At the r²SCAN+rVV10 level, the etch step (*N)SiF3 + NH3(g) → *NH + SiF3(NH2)(g) (NH3 breaking the last Si-N back bond; once the site has reacted with 2 HF) on β-Si3N4(0001) with 6.0 × 10^14 cm⁻² NH2 and 6.0 × 10^14 cm⁻² NH (A = 1.50 nm² per surface cell) (remark: the saddle covers only a later part of the step) shows a TS Bader partial charge on the reacting Si atom of 3.32 e and a TS Bader partial charge on the reacting H atom of 0.48 e. At the r²SCAN level, Li on Zn's site in InGaZnO4 (space group P2/m) (with its cations ordered, in its lowest form at each charge) (remark: not checked against measurements) shows a minimum eigenvalue of the elastic dipole tensor P(q = -1), electron chemical potential at the VBM (positive for a defect that expands the host) of -6.9 eV, a middle principal elastic dipole moment at charge -1, Fermi level at VBM (sign convention: positive expands the crystal) of -2.4 eV and a largest principal elastic dipole component, q = -1, Fermi level referenced to and set at the VBM (positive sign for lattice dilation) of -1.3 eV. At the B3LYP-D4/C-PCM level, the intermediate in the aqueous oxidation of the Si-Ge bond of Si(SiH3)2(OH)-GeH3 (a cluster model of SiGe) by peracetic acid (3 further explicit waters, etchant at 1 mol/L, multistep oxidation; at this point: adduct) shows a Si(central)–Ge(leaving) bond length of 2.521 Å. According to r²SCAN ΔSCF on HSE06 geometries, an Al atom (bonded to 4 O at 1.70 to 1.93 Å; 2.6 Å from the defect's centre; 3.0 Å into the amorphous Al2O3 from the interface) at an O vacancy (charge +2; 0.6 Å into the amorphous Al2O3 from the interface) in a stack of a-Al2O3/a-SiO2 stack (remark: atoms' shifts narrowly missed their lab check; one small model of the interface; the frozen core made Al's shifts 12% off in test molecules) has an Al 2p chemical shift relative to the same atom in the absence of the defect of 2.04 eV. At the optB88-vdW//rev-vdW-DF2 level, the reaction SiF* → F* + Si* on Ru/Si-terminated CsCl-type RuSi(110) (remark: the same calculation in rev-vdW-DF2 missed its lab check) shows an activation energy from the adsorbed reactant of 0.93 eV. At the CCSD(T)//ωB97X-D3(BJ) level, the gas-phase dissociation GeMe(NH2)2 → GeMe(NH2) + NH2 (remark: not checked against measurements) shows a dissociation energy at 0 K of 1.87 eV. At the r²SCAN-D4/SMD//B3LYP-D4 level, the aqueous cleavage of the Ge-Ge bond of GeH(OH)2-GeH3 (a cluster model of germanium) by HF2⁻ (3 further explicit waters, etchant at 1 mol/L, associative path) (remark: this method missed its lab check; the change with temperature is unreliable; ωB97M-V's barriers for Ge and SiGe are far above those from measured etch rates) shows a log₁₀(k_TST/s⁻¹) per bond (80 °C, [etchant] = 1 M) of -5.2. According to DFT-LDA, wurtzite AlN co-doped with Sr (25% of cation sites) and Zr (25% of cation sites) (stress-free, Al24Sr12Zr12N48 SQS supercell, one configuration) has a longitudinal wave velocity along the c axis at constant electric displacement of 6.21 km s⁻¹. At the HSE06 band edges on the r²SCAN+rVV10 line-up level, a (001)-oriented SrIrO3/P4mm-KNbO3/SrIrO3 heterostructure with SrO-terminated electrodes under short-circuit boundary conditions (NbO2-terminated film of 17 cation planes, cubic perovskite SrIrO3 electrodes coherently strained to the film, sharp interfaces, monodomain) (remark: this method missed its lab check; sensitive to the k-mesh; carriers spilled into the film in r2SCAN+rVV10, so barriers and fields reflect a pinned band edge, not the interface) shows an n-type Schottky barrier with polarisation pointing away from the interface of 0.30 eV, a conduction-band offset from the electrode Fermi level (P toward the interface) of -0.29 eV, a hole injection barrier at the electrode from which the polarization points away of 2.60 eV and a hole barrier height for polarization directed toward the interface of 3.20 eV. According to ωB97M-V//ωB97X-D3(BJ), gaseous Nb(NtBu)(OH)⁺ (cation of: (tert-butylimido)(hydroxo)niobium) has a ground-state spin multiplicity (2S + 1) of 2. According to a collision-limit estimate on ωB97M(2)//PBE0-D3(BJ), the gas-phase reaction PH → P + H (remark: not checked against measurements) has an upper-limit estimate of log10(k∞ / s⁻¹) at T = 200 °C of -17.5, an upper-limit estimate of log10(k∞ / s⁻¹) at T = 300 °C of -11.8 and an upper-limit estimate of log10(k∞ / s⁻¹) at T = 400 °C of -7.8. According to ωB97M-V/SMD//B3LYP-D4, the third saddle point on the path by which H2SO4 cleaves the Si–N bond of the silicon nitride model compound Si(NH2)2(OH)-NHSiH3 in water (3 further explicit waters, etchant at 1 mol/L, its parts already together, associative path; at this point: Si-O breaks and H transfer) has a Wiberg bond order between the central Si and the leaving N of 0.70, an IAO charge on the central Si atom of 1.76 e and a q_IAO(leaving N) of -1.20 e.